1. orthorhombic Y$_2$Ni$_2$Ga in Cmmm: r2SCAN electrons per atom (filled shells, Ga 4p) 2.3, band centre from the Fermi level (filled shells, Ga 4p) -2.01 eV
2. monoclinic RbAuGeSe$_3$ in C2/m: r2SCAN+rVV10 quadrupole coupling size (Ge) 25.4 MHz, highest NQR line (Ge) 3.89 MHz